formula, space group, case, theory, average DOS within approximately ±0.4 eV of the Fermi level [states/eV per atom]
Ti3CN2, P21/m, "Ge substituting for C, 1 in 4", r2SCAN+D3(BJ)-ATM+SOC, 0.376
Ag2HgSnSe2Te2, Fmm2, "Bi substituting for Hg, 1 in 4", HSE06 hybrid DFT, 0.108